[ωB97M-V/C-PCM//B3LYP-D4 with no outer waters and a literature proton hydration energy] reaction of [TaCl(OH)4(H2O)] with H⁺ and Cl⁻ in water to give [TaCl2(OH)3(H2O)] and H2O (remark: not checked against measurements, and ωB97M-V/SMD's mean absolute error on binding constants is 8.1 log units): log10 of the equilibrium constant at 25 °C = -1.4
[r²SCAN] InGaZnO4 in the amorphous state, Ga atom (bonded to 4 O; 3.45 Å from the defect) at an O vacancy holding one H (charge -1; as H on metal; the missing O was bonded to 3 In; nearest metals In at 1.9 Å, In at 2.0 Å, In at 2.2 Å, Zn at 3.0 Å and In at 3.1 Å) (remark: not checked against measurements; a learned potential made the glass; it may ionize in a larger cell; metals trap two of the electrons, and in HSE06 such forms are almost never as stable as charge +1; without the cell's charged background, about 0.2 eV higher per unit of positive charge; with the core hole its sign may differ): initial-state Ga 1s binding-energy shift (relative to its element's mean in the defect-free film) = -0.06 eV, initial-state Ga 1s binding-energy shift (relative to the same atom without the defect) = -0.10 eV
[r²SCAN+rVV10//rev-vdW-DF2] CH2CHNH2_ads → CHCHNH2_ads + H_ads on silicon-terminated NiSi2(111) (remark: the same calculation in rev-vdW-DF2 missed its lab check): activation barrier from the adsorbed reactant = 1.30 eV, energy of the transition state relative to the gas-phase reactant = 0.05 eV
[DD-PBE0 on HSE06 geometries] 4H-SiC [P63mc], vacancy of Si next to interstitial O, 4H polytype, charge -1, spin 1/2, on the hexagonal site of Si, about Cs symmetry, nucleus: C with 3 Si at 1.79 Å, 3.45 Å from the atom with the most spin: isotropic ¹³C hyperfine coupling a = 38.9 MHz, axial ¹³C hyperfine coupling b (A∥ = a + 2b) = 8.08 MHz, net spin on the atom (in its Voronoi cell) = 0.088 electrons
[harmonic transition-state theory on r²SCAN+rVV10//rev-vdW-DF2] the reaction MoO(C2H4)Cl2* → MoOCl2* + C2H4* on Mo(110) (remark: the same calculation in rev-vdW-DF2 missed its lab check on barriers; further bonds break past the saddle): log10 of the forward rate constant in s⁻¹ (200 °C) = 5.6, log10 of the forward rate constant in s⁻¹ (300 °C) = 7.0, log10 of the forward rate constant in s⁻¹ (400 °C) = 7.9, log10 of the backward rate constant in s⁻¹ (300 °C, per site at unit coverages) = 5.6
[RPBE on rescaled r²SCAN geometries] ZrN [Fm-3m], free-standing 1.72 nm thick (111) film, 13 atomic layers, both faces Zr-terminated (remark: functionals differ widely on its moments): largest atomic magnetic moment = 0.30 μB, lowest atomic magnetic moment (negative if opposed to the largest) = -0.04 μB, net sum of the atomic magnetic moments (per 13-atom cell) = 0.56 μB
[r²SCAN] oxygen vacancy (V_O) in the vicinity of the Si4O5N2/Si(001) interface, 4.7 Å into the amorphous Si4O5N2 from interface 1, total charge 0, reaction: among the atoms of Si-Si + a free H atom, a step that forms Si-H (remark: one path at one site in one model; not checked against measurements): energy of the final state relative to the neutral site alone and a free H atom = -3.15 eV
[LAK on r²SCAN geometries] amorphous Ga-Zn oxide (Ga:Zn = 1:2), Zn atom (neighbours O at 1.96, 1.98, 1.99 and 2.02 Å; nearest metal Zn at 2.91 Å; 2.9 Å from the defect) at interstitial H (charge 0; as H on metal; nearest metals Zn at 1.6 Å, Zn at 1.7 Å, Ga at 2.6 Å, Zn at 2.7 Å and Zn at 2.9 Å) (remark: a learned potential made the glass; the structure isn't a minimum in HSE06; this form is never the stable one in HSE06): net s spin on the atom (in its PAW sphere) = -0.002 electrons, net p spin on the atom (in its PAW sphere) = -0.002 electrons, net d spin on the atom (in its PAW sphere) = 0.003 electrons
[transition-state theory on r²SCAN+rVV10] amorphous SiO2 surface with an OH density of 4.1 nm⁻², reaction [C4H12NSi]* + Ru(acac)2(CO)2 → [C4H12NSi]Ru(acac)2(CO)* + CO (Ru(acac)2(CO)2 = bis(acetylacetonato)dicarbonylruthenium) at a full inhibitor layer of bis(dimethylamino)dimethylsilane (bound by SiMe2(NMe2)2 + H* → SiC4H12N* + C2H7N; 2.1 per nm²), less one molecule per cell,, 1.45 nm² surface unit cell, gas-phase pressure of 10 Pa (remark: not checked against measurements; one patch of a glass that a learned potential made; the reference layer relaxed to a lower form; the slab has a lower form; with estimated vibrations): log10 of the net rate per site in s⁻¹, ignoring competing reactions (150 °C) = -19.3, log10 of the net rate per site in s⁻¹, ignoring competing reactions (250 °C) = -16.2, log10 of the net rate per site in s⁻¹, ignoring competing reactions (350 °C) = -14.1
[PBE0-D3(BJ)//ωB97X-D3(BJ)] gas-phase reaction Al(CH3CH(CH3)O)(CH3)2 + SiH(OSiH3)3 → AlH(CH3CH(CH3)O)(CH3) + Si(CH3)(OSiH3)3, second reactant: a molecular model of a hydride; surface modeled: silica (remark: not checked against measurements): activation enthalpy at 298 K (from separated reactants, singlet path) = 69.2 kJ/mol
[ωB97M-V//r²SCAN+rVV10] aniline adsorbed on Si(100)-(2×1), with one H on each dimer atom, undissociated, 0.85 molecules/nm² (remark: not checked against measurements): adsorption energy (negative if bound) = -0.46 eV
[HISS] substitutional H on an O site in amorphous gallium zinc oxide (Ga/Zn = 1/1), averaged over sites, Fermi level at EC, chemical potentials from ½O2 and ½H2 (remark: a learned potential made the glass; not checked against measurements; some of its traps are shallow in r2SCAN, and may ionise in a larger cell): formation energy (charge -1) = 4.26 eV